We ran HSE06 on SrMgBr2 in No. 166 and found that its formation energy is -1.44 eV/atom.
We ran PET-OMat-S (machine-learned potential) on ZrTi5W2Zn4 in I4/mmm (remark: without LO-TO splitting) and found that its highest zone-center phonon frequency is 270 cm-1.
We ran PBEsol on In6AlP4As3 in R3m and found that its calculated band gap is 0.31 eV.
When BaSr2Sc4O9 in R-3m is calculated with HSE06, the highest zone-centre vibration of the computed cell is 759.5 cm⁻¹.
When RhAl in No. 166 is calculated with TM, the volume is 13.2 Å³/atom.
We ran r2SCAN on AgCuTl2S4 in No. 121 ((001)-plane biaxial strain: +1.2%) and found that its lowest optical phonon at the zone centre (negative if imaginary) is 41.93 cm⁻¹.
When ScIn2Al in No. 119 is calculated with r2SCAN, the formation energy is -0.33 eV/atom.
When TiMoSiGe in No. 25 is calculated with r2SCAN, the volume is 15.4 Å³/atom.
When HfZrCuZn in No. 99 (lattice fixed to that of HfZrPdZn) is calculated with r2SCAN, the resistivity times mean free path, ρλ (in the basal plane) is 11.83 10⁻¹⁶ Ω m² and the resistivity times mean free path, ρλ (along c) is 14.66 10⁻¹⁶ Ω m².
When SrCd2O3 in No. 71 is calculated with PBEsol, the lowest optical phonon at the zone centre (negative if imaginary) is -130.5 cm⁻¹.
We ran WC on SbAsO4 in I41/a and found that its calculated smallest direct gap is 2.039 eV.
When K4H4TeS3 in No. 1 is calculated with PBEsol (remark: without LO-TO splitting), the highest zone-center phonon frequency is 3953 cm-1.